Compound  System  Theory  Remark  net GPC (Mo, 200 °C) [atoms/nm²]
Mo thermal ALD on Mo(110) with MoI₄ as the precursor and Al(CH₃)₃ as the co-reactant  doses: 10 Pa for 2 s then 100 Pa for 10 s, with 5 s purges  a mean-field microkinetic model on RPBE//rev-vdW-DF2 (worse than guessing on published processes)  this model missed its lab check; saturation is unsure, as dense layers rebuild the surface; no growth of Mo, with solid C favoured; that may be false, as this functional puts deposition too far uphill; not yet steady  0.0096